Simulation summary

We ran r2SCAN on Au7Ge (#225) and found that its mass per unit volume is 17.08 g cm⁻³, its nearest-neighbor distance averaged over all atoms is 2.922 Å, its lattice parameter a is 8.265 Å and its ⟨dNN⟩ (Au site, 12-fold coordination) is 2.922 Å.
When palmierite-type Ba3V2O8 is calculated with r2SCAN, the formation enthalpy is -3.15 eV/atom.